[rev-vdW-DF2] substitutional CH at the S site in a freestanding GaS monolayer (remark: a lower bound, as the guest's own compounds aren't counted; not checked against measurements): formation energy in the neutral charge state in the Ga-rich limit, with C referenced to graphite and H to gas-phase H2 = 1.74 eV, formation energy in the neutral charge state in the S-rich limit, with C referenced to graphite and H to gas-phase H2 = 3.02 eV
[HSE] V_Te–C_Te vacancy–substitution complex, coplanar, in isolated monolayer 2H-MoTe2 (remark: not checked against measurements): formation energy when neutral (from graphite and solid Te) = 5.29 eV
[rev-vdW-DF2] Se_S + V_S pair on opposite faces of a free-standing 2H-MoS2 monolayer (remark: a lower bound, as the guest's own compounds aren't counted; not checked against measurements): E_f(q = 0), Mo-rich, μ_Se = μ(solid Se) = 0.64 eV, E_f(q = 0), S-rich, μ_Se = μ(solid Se) = 3.32 eV
[r2SCAN+rVV10] substitutional Fe on the Mo site next to Se vacancy in freestanding 2H-MoSe2 monolayer (remark: not checked against measurements): formation energy when neutral (from bcc Fe, bcc Mo and solid Se) = 4.68 eV
[r2SCAN+rVV10] F_S in free-standing monolayer penta-PdS2 (remark: a lower bound, as the guest's own compounds aren't counted; not checked against measurements): neutral defect formation energy (S-rich, F from F2 gas) = -0.75 eV, neutral defect formation energy (Pd-rich, F from F2 gas) = -1.07 eV
[HSE] P on N's site in free-standing monolayer ZrNCl (β) (remark: not checked against measurements): formation energy when neutral (from black P and N2 gas) = 4.01 eV
[rev-vdW-DF2] Si on Se's site in free-standing monolayer PdSe2 (pentagonal) (remark: not checked against measurements): formation energy when neutral (from diamond-structure Si and solid Se) = 0.52 eV
[rev-vdW-DF2] Te_Se point defect in 1L Janus WSSe (2H), free-standing (remark: not checked against measurements): E_f (q = 0) vs. solid Te and solid Se = 0.93 eV
[HSE] Ni substitution at W paired with a neighbouring H adatom, free-standing 2D 2H-WSe2 (remark: a hybrid suits the metal reservoir poorly; not checked against measurements): formation energy when neutral (from fcc Ni, H2 gas and bcc W) = 3.46 eV
[HSE] interstitial Co inside the layer in free-standing monolayer 1T-HfS2 (remark: the same atoms are lower as another defect; a hybrid suits the metal reservoir poorly; not checked against measurements): E_f (q = 0) vs. hcp Co = 1.04 eV
[HSE] vacancy of B beside O on N's site in free-standing monolayer h-BN (remark: not checked against measurements): formation energy when neutral (from O2 gas, α-B and N2 gas) = 5.64 eV
[HSE] Mg substituting for S in free-standing monolayer 2H-WS2 (remark: a lower bound, as the guest's own compounds aren't counted; not checked against measurements): E_form (neutral, W-rich, hcp Mg reservoir) = 2.07 eV, E_form (neutral, S-rich, hcp Mg reservoir) = 3.45 eV